DFT results

1. WMoP₂Sb₂ [Cm]: SCAN density of states within about 0.2 eV of the Fermi level 0.186 states/eV per atom
2. Ti₄Mn₃Pd [P4/mmm], -1.6% strain applied along the [110] axis: DFT (r2SCAN) (remark: doubtful) density of states within about 0.2 eV of the Fermi level 0.677 states/eV per atom, spin polarisation near the Fermi level -51.23 %, largest spin moment on one atom 2.239 μB, energy relative to the unstrained cell 2.153 meV/atom, uniaxial stress, positive in tension -3.017 GPa
3. Zn₅Sc₃ [Cmmm]: DFT (LDA) density of states within about 0.2 eV of the Fermi level 0.503 states/eV per atom
4. AgGaTe₂ [P3m1]: MGGAC density of states within about 0.2 eV of the Fermi level 0.259 states/eV per atom, mean Fermi velocity 3.695 10⁵ m/s
5. UFe₂P₂ [P4/nmm]: LDA (VWN) density of states within about 0.2 eV of the Fermi level 1.219 states/eV per atom, largest spin moment on one atom 0.000 μB
6. CaYB₂O₆ [R-3]: WC (remark: doubtful: the average over energy may be far from the value at the Fermi level itself, and can even change the other way) density of states within about 0.2 eV of the Fermi level 0.713 states/eV per atom
7. C15 ScAl2 [Fd-3m], on the lattice of UAl2: DFT (r2SCAN) density of states within about 0.2 eV of the Fermi level 0.592 states/eV per atom
8. HfTa₂Te₆ [C2/m], at 2 gigapascals: DFT (LDA) density of states within about 0.2 eV of the Fermi level 0.554 states/eV per atom
9. VFeCoPd [Pmmm]: WC (remark: doubtful) density of states within about 0.2 eV of the Fermi level 0.510 states/eV per atom, mean Fermi velocity 3.263 10⁵ m/s, spin polarisation near the Fermi level -77.36 %, largest spin moment on one atom 2.129 μB
10. CuO₂F [C222₁], biaxial ε_∥ = -2%, (001) plane: r2SCAN+D3(BJ) density of states within about 0.2 eV of the Fermi level 0.164 states/eV per atom, energy relative to the unstrained cell 4.504 meV/atom, mean in-plane stress, positive in tension -3.199 GPa
11. Ta3Nb2Rh [P4/mmm], -0.75% biaxial strain in the (001) plane: GAM density of states within about 0.2 eV of the Fermi level 0.846 states/eV per atom
12. Cu₃Al [P6₃/mmc]: hybrid DFT (HSE06) density of states within about 0.2 eV of the Fermi level 0.236 states/eV per atom
13. Cr4RuIr4 [Imm2]: DFT (LDA) (remark: doubtful: the average over energy may be far from the value at the Fermi level itself, and can even change the other way) density of states within about 0.2 eV of the Fermi level 1.199 states/eV per atom
14. InGaSe₃ [P6₃/mmc], fixed InGaS₃ cell: DFT (PBEsol) density of states within about 0.2 eV of the Fermi level 0.043 states/eV per atom
15. Ge₉Sn [I-4], biaxial ε_∥ = -1.6%, (001) plane: PBEsol+SOC density of states within about 0.2 eV of the Fermi level 0.016 states/eV per atom
16. TaSn₂ [P6₄22]: DFT (r2SCAN) density of states within about 0.2 eV of the Fermi level 0.479 states/eV per atom
17. InBiS₂ [R-3m], (0001) biaxial strain, ε_∥ = +2.4%, ε_⊥ = 0: optPBE-vdW density of states within about 0.2 eV of the Fermi level 0.165 states/eV per atom, mean Fermi velocity 9.897 10⁵ m/s, energy relative to the unstrained cell 9.828 meV/atom, mean in-plane stress, positive in tension 2.422 GPa
18. NpOSe [P4/nmm]: optB88-vdW+U (remark: doubtful: the cells may be in different spin or electronic states, so their differences needn't come from the stated change) density of states within about 0.2 eV of the Fermi level 1.032 states/eV per atom, spin polarisation near the Fermi level 78.21 %, largest spin moment on one atom 3.382 μB
19. Pt₄Cd₃Al [I4/mmm]: WC density of states within about 0.2 eV of the Fermi level 0.225 states/eV per atom
20. Pd₄Cu₂InGa [I4/mmm]: OFR2 density of states within about 0.2 eV of the Fermi level 0.211 states/eV per atom
21. Mn₂CoPtNi₂ [P4mm]: DFT (r2SCAN) density of states within about 0.2 eV of the Fermi level 0.670 states/eV per atom, spin polarisation near the Fermi level -61.02 %, largest spin moment on one atom 3.742 μB
22. Hf₂PtTe₆ [R-3]: DFT (LDA) density of states within about 0.2 eV of the Fermi level 0.336 states/eV per atom
23. InBi [P4/nmm], biaxial ε_∥ = +2.4%, (110) plane: DFT (PBEsol) (remark: doubtful: it relaxed to a cell whose proportions differ from the given one's by over 8%) density of states within about 0.2 eV of the Fermi level 0.257 states/eV per atom, mean Fermi velocity 6.255 10⁵ m/s, energy relative to the unstrained cell 6.798 meV/atom, mean in-plane stress, positive in tension 1.429 GPa
24. MnAl2Ge [Cmcm]: optB86b-vdW density of states within about 0.2 eV of the Fermi level 0.470 states/eV per atom, spin polarisation near the Fermi level -42.83 %, largest spin moment on one atom 0.431 μB